Calculated properties

| compound | space group | method | result |
|---|---|---|---|
| PdNiSb$_6$ | C2/m, monoclinic | r²SCAN+rVV10 | principal EFG component V$_{zz}$ at the Ni site -1.35 ×10²¹ V/m²; η$_Q$(Ni) 0.46; abs(C$_Q$) for Ni 5.28 MHz; maximum nickel nuclear quadrupole resonance (NQR) frequency 2.73 MHz; principal EFG component V$_{zz}$ at the Pd site -1.20 ×10²¹ V/m²; η$_Q$(Pd) 0.52 |
| Na$_3$B$_{20}$ | Cmmm, orthorhombic | DFT-r2SCAN | N_2p(E$_F$) of B in states/(eV·B atom) 0.093 |
| Pd$_3$LaBa$_4$O$_{12}$ | C2/m, monoclinic | DFT-r2SCAN | magnetisation μ$_{0M}$ 0.038 T; Fermi-level spin polarization -79 % |
| Pt$_3$Rh$_3$Hf$_2$ | Pmmm, orthorhombic | DFT-r2SCAN | compression modulus 249 GPa |